| Compound | Method | Barrier [eV] | Reaction energy [eV] |
|---|---|---|---|
| CF2 inserting at F3Si-OSiF3 | OrbMol (a learned potential, on PBE0 structures) | 0.662 | -0.584 |
| H3Si-OSiH3 reacting with HF + CH3OH | OrbMol (a learned potential, on PBE0 structures) | 0.073 | -0.204 |